[HSE06-D3(BJ)//r2SCAN+rVV10] a-InGaZnO₄ surface, OH coverage 6.9 nm⁻², reaction O-H* + O-SiH2(NHtBu)* → (O)2SiH2* + tBuNH2 (later ligand exchange; following O-H* + SiH2(NHtBu)2 → O-SiH2(NHtBu)* + tBuNH2; the grafted Si is bonded to one O of the surface), A = 1.16 nm² per surface cell (remark: r2SCAN+rVV10 missed its lab check on barriers; may be largely strain; one patch of a glass that a learned potential made; other bonds change too; the saddle covers only part of the step): overall reaction barrier, maximum energy rise from any state to a subsequent state, including product desorption = 1.33 eV
[PBEsol ΔSCF on r2SCAN+rVV10 geometries] (0001) face of low quartz (α-SiO₂), terminated by geminal silanols at 9.7 per nm², C atom (in C3H10N, which has no bond to the surface; bonded to 3 H and N) of reacted HNEtMe (turned into C3H10N (with H from the slab, with no bond to the surface)), coverage = 0.70/nm2 (remark: not checked against measurements; other products may be lower): core-level C 1s binding-energy shift (relative to C bonded to 3 H and N in gaseous HNEtMe) = 0.97 eV
[harmonic transition-state theory on optB88-vdW//rev-vdW-DF2] Al(CH₃)F(ads) → Al(CH₃)(ads) + F(ads) on IrAl(110) with mixed Al/Ir termination (remark: the same calculation in rev-vdW-DF2 missed its lab check on barriers): 200 °C forward rate constant, log10(k/s⁻¹) = 4.2, 300 °C forward rate constant, log10(k/s⁻¹) = 5.8, 400 °C forward rate constant, log10(k/s⁻¹) = 6.9, 300 °C reverse rate constant per site at unit coverages, log10(k/s⁻¹) = 11.9
[HSE06-D3(BJ)//r2SCAN+rVV10] amorphous ZrF4, reaction Zr(CH3)2* + F* + Al(CH3)3(g) → Zr(CH3)3* + AlF(CH3)2(g) at a top Zr atom (originally bonded to 6 F), 1.39 nm² cell (remark: not checked against measurements; one site of one small amorphous model): ΔE_uptake of the ligand = 0.79 eV
[r²SCAN] alpha′-Ag₃In (remark: not checked against measurements): Fermi surface area (both spin channels included) = 33.5 Å⁻², vF (Fermi-surface average) = 13.7 ×10⁵ m/s, DOS at EF = 0.289 states/(eV atom)
[r2SCAN+rVV10] (111)-cut slab of r-phase (R3) HfO₂ with 5 cationic layers and vacuum on both sides, indexed on a 5.1 × 5.1 × 5.1 Å cell, with 1 × (OH⁻ added on the positive face and H⁺ added on the negative face) per 44 Å² cell, faces named by its polarization as cut (remark: not checked against measurements; the film left that phase as it relaxed, and what it became depends on the search): mean distance from OH to its 2 neighboring cations at the surface with positive polarization charge = 2.27 Å, mean Bader charge on OH bonded to 2 cations at the positive polar face = -0.69 e
[r²SCAN] an O vacancy with added 2 H near the interface of amorphous HfO2 on amorphous In3GaZn2O8, 0.0 Å into the amorphous HfO2 from interface 2 (remark: one site in one model; shallow levels aren't counted; the passivant doesn't stay bonded at the defect; a nearby site is lower; a lower state of another sort isn't counted; includes a wider rearrangement of the stack): stable charge state across the a-In₃GaZn₂O₈ band gap = 4 e
[r²SCAN] amorphous Ga-Zn-O with Ga:Zn = 1:1, Ga atom (bonded to 4 O; 3.61 Å from the defect) at interstitial H (charge -1; as a hydroxyl; nearest metals Ga at 2.4 Å, Zn at 2.4 Å, Zn at 2.7 Å, Zn at 3.1 Å and Zn at 3.2 Å) (remark: not checked against measurements; a learned potential made the glass; metals trap two of the electrons, and in HSE06 such forms are almost never as stable as charge +1; includes a lasting rearrangement of the glass; without the cell's charged background, about 0.2 eV higher per unit of positive charge; with the core hole its sign may differ): initial-state Ga 1s binding energy relative to the average for gallium in the defect-free film = 0.12 eV, initial-state Ga 1s core-level binding energy shift relative to the same atom in the defect-free structure = -0.06 eV
[PBEsol on HSE06 geometries] monoclinic zirconia, native zirconium interstitial, charge +1, spin 1/2, about C1 symmetry, nucleus: Zr with 7 O at 2.13 to 2.44 Å and 2 Zr at 2.57 to 2.76 Å, part of the defect and with the most spin (remark: hardly checked against measurements for such a metal; the orbital term is left out, and may be large; the isotropic part lacks core polarization): ⁹¹Zr dipolar hyperfine term T (A∥ = a_iso + 2T) = -16.8 MHz
[RPBE on rescaled r2SCAN geometries] palladium silicide (P6̄2m, no. 189), freestanding 0.19 nm thick membrane with (0001) surface orientation, made, 1 atomic layer, both faces Pd/Si-terminated and cut 1.75 Å above the next Pd/Si layer, 300 K, current along [1-100] (remark: not checked against measurements): ballistic Landauer conductance per width = 2.74 G₀/nm, Sharvin conductance per unit cross section GSh/A = 1.07 ×10¹⁵ S/m², conductance per unit cross section relative to bulk in the ballistic limit = 3.03, CRTA conductivity divided by the bulk value at identical τ = 3.29
[HSE] ordered Ga₀.₁₂₅Al₀.₈₇₅N (Cm, no. 8), substitutional cobalt impurity at the aluminum site, chemically ordered alloy, 2a site, 4 N neighbors, mean bond length 1.90 Å: Co–N nearest-neighbour bond length for charge +1 = 1.88 Å, Δr(Co) from the lattice site, q = +1 = 0.00 Å, Co–N nearest-neighbour bond length for charge 0 = 1.93 Å, Δr(Co) from the lattice site, q = 0 = 0.01 Å, Co–N nearest-neighbour bond length for charge -1 = 2.01 Å, Δr(Co) from the lattice site, q = -1 = 0.02 Å
[r2SCAN on HSE06 geometries] zinc-blende gallium phosphide, native gallium interstitial, charge 0, spin 1/2, about Cs symmetry, nucleus: P with 4 Ga at 2.36 to 2.38 Å, 3.45 Å from the atom with the most spin, mean of 2 alike (remark: this charge is never the stable one; the state is in doubt; the isotropic part lacks core polarization): isotropic hfcc a(³¹P) = 63.6 MHz, ³¹P anisotropic hyperfine coupling constant b (A∥ = a + 2b) = 3.00 MHz
[GGA-PBEsol] polar orthorhombic (Pca21) ZrO₂ with Gd on 6.25% of the cation sites and compensating vacancies on 1.56% of the O sites, -3% biaxial strain relative to the polar phase's (001) plane, lowest-energy orientation for this phase, one Zr₃₀Gd₂O₆₃ SQS cell (remark: not checked against measurements): energy above the polar Pca2_1 film = -55.1 meV per formula unit
[DLPNO-CCSD(T)/CBS//B3LYP-D4 plus ωB97M-V/SMD solvation] aqueous-phase reaction between Si(OH)₃(CH₂CH₃) and H₂O forming CH₃(CH₃) and Si(OH)₄, pure water as a continuum only, non-dissociated solutes at 1 mol/L (remark: checked against only a few measurements): reaction free energy at 25 °C = -107.7 kJ mol⁻¹
[r2SCAN+rVV10] one K atom on free-standing monolayer 1H-WS2 with two neighbouring S vacancies in the upper face, where it lands from below: QTAIM charge of K = 0.88 e, atomic moment of potassium by Hirshfeld analysis = 0.01 μ_B, total magnetisation = 1 μ_B, r_min(K–S) = 3.40 Å, r_min(K–W) = 3.72 Å
[harmonic transition-state theory on RPBE//rev-vdW-DF2] reaction N2* → 2 N* on N-terminated ε-TaN(10-11): 200 °C forward rate constant, log10(k/s⁻¹) = 2.4, 300 °C forward rate constant, log10(k/s⁻¹) = 4.2, 400 °C forward rate constant, log10(k/s⁻¹) = 5.6, 300 °C reverse rate constant per site at unit coverages, log10(k/s⁻¹) = -9.8, common logarithm of the reaction probability per molecule striking the surface from the gas at 300 °C = -4.6
[ωB97M-V/SMD//B3LYP-D4] the second intermediate in the aqueous cleavage of the Si-N bond of Si(NH2)3-NH2 (a cluster model of silicon nitride) by HF with H3O⁺, 3 further explicit waters, etchant at 1 mol/L, its parts already together, associative path; at this point: adduct: WBI of the Si–N bond to the leaving group = 0.44, central Si atomic charge (IAO) = 1.76 e, leaving-nitrogen IAO charge = -0.76 e, WBI(Si–O, new bond) = 0.72
[scalar-relativistic PBE0] Ni + Cs system (two neutral atoms in free space), lowest state found, E(AB) − E(A) − E(B) (remark: not checked against measurements): pair potential V(r) at r = 1.3 Å = 37.00 eV, pair potential V(r) at r = 1.4 Å = 23.03 eV, pair potential V(r) at r = 1.5 Å = 14.07 eV, pair potential V(r) at r = 1.6 Å = 8.329 eV, pair potential V(r) at r = 1.8 Å = 2.484 eV, pair potential V(r) at r = 2 Å = 0.433 eV
[RPBE//rev-vdW-DF2] Langmuir–Hinshelwood step RuCl4* + Si(CH3)3* → RuCl3* + SiCl(CH3)3* on Ru(0001) (remark: close to its periodic image, so may depend on the cell's size; the barrier may be too low, as DFT didn't follow the whole path; only an estimate, as no saddle converged): energy barrier measured from the isolated adsorbed reactants = 2.30 eV
[transition-state theory on HSE06-D3(BJ)//r2SCAN+rVV10] amorphous MoO₃ with 4.1 OH/nm² (model of the native oxide on Mo), (cyclopentadienyl)tris(dimethylamido)hafnium adsorbed, 1.46 nm² slab cell, gas phase at 10 Pa (remark: not checked against measurements; an electron probably moves on adsorption; its electronic state is in doubt; one patch of a glass that a learned potential made): log10(equilibrium coverage) of the molecularly adsorbed species at 250 °C, as a fraction of sites and with reactions neglected = -3.5
[RPBE//rev-vdW-DF2] reaction Mo((CH3)3CN)2* → Mo((CH3)3CN)* + (CH3)3CN* on Si-terminated hexagonal MoSi2(10-11): intrinsic activation energy of the surface step, from the adsorbed reactant = 0.38 eV
[r2SCAN+rVV10] Er-doped monoclinic ZrO₂ (P21/c) with Er on 18.8% of cation sites and charge-compensating vacancies on 4.69% of O sites, unstressed, disorder represented by a single Zr₂₆Er₆O₆₁ quasirandom cell (remark: not checked against measurements; the polar phase is strongly distorted; a more distorted form of the stress-free polar phase is lower): E − E_Pca2_1 = -8.7 meV per formula unit
[HSE] Si on W's site in free-standing monolayer 2H-WS2 (remark: a lower bound, as the guest's own compounds aren't counted; not checked against measurements): formation energy of the neutral defect under W-rich conditions, with μ_Si referenced to diamond-structure Si = 4.43 eV, formation energy of the neutral defect under S-rich conditions, with μ_Si referenced to diamond-structure Si = 1.69 eV
[PBE0-D3(BJ) on a saddle from the learned potential OrbMol-v2] gas-phase abstraction reaction of H atoms with PtF₆ to give PtF₅ and HF (remark: not checked against measurements; DFT didn't confirm this saddle; strong spin-orbit coupling is left out): TS electronic energy relative to isolated reactants (doublet surface) = -8.8 kJ mol⁻¹